Computed values

| crystal | symmetry | system | functional | computed VBM–CBM gap [eV] | experiment |
|---|---|---|---|---|---|
| TaRu₃ | - | (0001)-cut slab, about 9 Å thick | DFT-LDA | 0.0 | - |
| Hf₂S₃ | - | (010)-cut slab, about 11 Å thick, with Se for the outermost S | HSE06 hybrid DFT | 0.0 | - |
| HfSnTe₂ | No. 99 | - | HSE06 hybrid DFT | 0.0 | - |
| Pd₂Ni | No. 139 | - | DFT-LDA | 0.0 | - |
| (110)-oriented Bi₂Pd surface | No. 225 | 7.2 Å film | HSE06 hybrid DFT | 0.0 | bulk Bi2Pd (phase not stated): band gap 0 eV (a metal, no gap) |
| TaTe₅ | No. 63 | - | HSE06+D3(BJ) | 0.0 | - |
| ordered CsZn₀.₂₅Cd₀.₇₅As | No. 121 | - | M06-2X | 3.0 | - |
| Ti2ZnGe3 | Amm2 | (010) surface, 7.3 Å film | HSE06 hybrid DFT | 0.0 | - |